Simulation summary

We ran rev-vdW-DF2 on Ru(Me-amd)(CO) adsorbed on Ru(0001) (Me-amd: N,N'-dimethylacetamidinate) (remark: this method missed its lab check) and found that its formation energy E_f with respect to solid ruthenium and gaseous CH₄, NH₃, H₂O and H₂ is 4.54 eV.